First-principles data

Formula; Symmetry; System; Functional; Remark; Result; experiment
magnesium zinc oxide MgZnO2; -; (110) slab, about 8 Å thick ({100} on the underlying cubic axes), with Sn for the outermost Zn; HSE06@PBE; -; electron affinity 2.56 eV; -
NiAs-type SnCu; P63/mmc; (10-10) surface, 14.3 Å film; DFT (PBEsol); -; work function 4.40 eV; -
CoPd intermetallic; C2/m; (001) surface, 17.5 Å film; DFT (r2SCAN); -; work function 4.54 eV; -
Pt7PdGeSi7; Pm; neutral Si vacancy (site 4 of 7), 32-atom cell, from the pure elements; DFT (r2SCAN); doubtful: it includes the strain energy of another functional's geometry; formation energy 0.66 eV; -
titanium molybdenum nitride TiMoN2; P-3m1; neutral Ti monovacancy (V_Ti), 36-atom cell, from the pure elements; PET-OMat-S (machine-learned potential); -; formation energy 3.18 eV; -
4H-ZnS; P63mc; neutral S vacancy (site 1 of 2), 32-atom cell, Zn-rich; SevenNet-l3i5 (machine-learned potential); -; formation energy 2.37 eV; -
La2Ti2O7; Cmc21; Fe substituting for Ti (site 2 of 2), 1 in 8; DFT (PBEsol); -; "lattice constant a 3.912 Å; lattice constant b 25.40 Å; lattice constant c 5.471 Å; mean distance from the doped site to its 5 nearest neighbours 1.909 Å; change in volume per atom -0.663 %"; -
WMoO6; Amm2; Nb substituting for Mo, 1 in 4; DFT (PBE); -; substitution energy -0.64 eV; -
AlB2-type vanadium diboride; P6/mmm; -; DFT (PBEsol); -; calculated band gap 0.00 eV; band gap 0 eV (a metal, no gap)
AgIr intermetallic; P4/mmm; -; DFT (PBE); -; "spin polarisation near the Fermi level -13.90 %; largest spin moment on one atom 0.657 μB; Drude plasma energy (mean over directions) 6.960 eV; Drude plasma energy (in the basal plane) 7.929 eV; Drude plasma energy (along c) 4.427 eV"; -
CdPbSeTe; P3m1; (11-20) surface, 9.2 Å film; HSEsol; -; ionization potential 5.25 eV; -
WAsBr; Pm; -; PBE+D3(BJ); -; formation energy 0.00 eV per atom; -
zinc telluride (ZnTe); -; (10-10) slab, about 11 Å thick, with S for the outermost Te; WC; -; electron affinity 4.08 eV; -
NbN; -; (11-20) film, about 7 Å thick, with Mo for the outermost Nb; optB86b-vdW; -; density of states within about 0.2 eV of the Fermi level 0.589 states/eV per atom; -
Pb8SeTe7; C2/m; Sb substituting for Pb (site 2 of 4), 6.25% Sb; DFT (PBE); -; "lattice constant a 29.87 Å; lattice constant b 4.593 Å; lattice constant c 8.055 Å; mean distance from the doped site to its 6 nearest neighbours 3.151 Å; change in volume per atom -0.590 %"; -
zirconium titanium silicide ZrTiSi2; Pm; -; SCAN; doubtful: the average over energy may be far from the value at the Fermi level itself, and can even change the other way; density of states within about 0.4 eV of the Fermi level 0.339 states/eV per atom; -
Al5N2PAs2; R3m; neutral Al monovacancy (V_Al) (site 5 of 5), 30-atom cell, from the pure elements; DFT (r2SCAN); doubtful: it includes the strain energy of another functional's geometry; formation energy 3.38 eV; -
ferroelectric lithium niobate; -; neutral Nb monovacancy (V_Nb), 40-atom cell; DFT (PBE); -; "net spin moment of the cell 5 μB; largest spin moment on one atom 1.020 μB"; -
Al2PSb; R3m; (11-20) surface, 4.1 Å film; DFT (r2SCAN); -; ionization potential 5.77 eV; -
yttrium(III) selenide (Y2Se3); -; neutral Y monovacancy (V_Y) in a sheet, 35-atom cell; vdW-DF-C09; -; "net spin moment of the cell 3 μB; largest spin moment on one atom 0.664 μB"; -
HfScW2VMo; Cm; -; WC; -; density of states within about 0.4 eV of the Fermi level 1.172 states/eV per atom; -
AlBN2; R3m; (11-20) surface, 7.1 Å film; PW91; doubtful: it includes the strain energy of another functional's geometry; surface energy 1.50 J/m²; -
lead tin oxide PbSnO2; R3m; (11-20) surface, 7.6 Å film; DFT (r2SCAN); -; ionization potential 4.84 eV; -
hafnium niobium sulfide HfNbS4; P-3m1; substitutional vanadium impurity at the Nb site, 1 in 4; r²SCAN+rVV10; -; "density of states within about 0.4 eV of the Fermi level 0.247 states/eV per atom; spin polarisation near the Fermi level 30.82 %; largest spin moment on one atom 1.847 μB"; -
fluorite-type PtSn2; Fm-3m; (111) surface, 3.8 Å film; DFT (PBE); -; "mean distance to the nearest neighbour 2.811 Å; distance between the film's outermost nuclei 1.747 Å; shortest distance between two atoms 2.811 Å"; -
SiGe; R3m; substitutional Mn impurity at the Si site (Mn_Si) (next to 1 Ge and 3 Si), under +2.4% of biaxial strain in the (0001) plane ({111} on the underlying cubic axes), 25% Mn; hybrid DFT (HSE06); doubtful: the moment doesn't fit the electron count, so bands are partly filled on this k-mesh; "calculated gap between filled and empty levels 0.000 eV; net spin moment of the cell 3.37 μB; largest spin moment on one atom 3.855 μB"; -
PbGeO4; Cmmm; (010) surface, 3.4 Å film; DFT (PBE); -; surface energy 1.09 J/m²; -
titanium ruthenium oxide TiRuO4; Cmmm; (010) surface, 6.6 Å film; PET-OMat-S (machine-learned potential); -; surface energy 0.45 J/m²; -
Pd2Si; P-62m; -; LDA (VWN); -; density of states within about 0.4 eV of the Fermi level 0.213 states/eV per atom; -
MnFePdNiPt4; Amm2; -; MACE-MPA-0 (machine-learned potential); -; bulk modulus 214 GPa; -
WGeSi; Cmcm; (110) surface, 12.1 Å film; DFT (PBE); -; work function 4.54 eV; -
Si2P2O; Cmc21; neutral Cu interstitial, 30-atom cell, from the pure elements; DFT-LDA; doubtful: it includes the strain energy of another functional's geometry; formation energy 1.11 eV; -